DFT results

GGA-PBE predicts that Mg2TeSe in P-6m2 has an electron effective mass of 0.32 electron masses. r²SCAN gives cubic cadmium sulphide in F-43m an electron effective mass of 0.15 electron masses. Experiment gives CdS (P63mc) an electron mass of 0.2 m_e (300 K). GLLB-SC gives HfLi2PbSe4 in Pmm2 (remark: doubtful) an electron effective mass of 0.51 electron masses. GGA-PBE predicts that N2OTi2 in Cmc21 has an electron effective mass of 0.94 electron masses.